Calculated properties

## trigonal ordered Sc₀.₅Al₀.₅N (space group P3m1)
HSE results
calculated smallest direct gap: 4.647 eV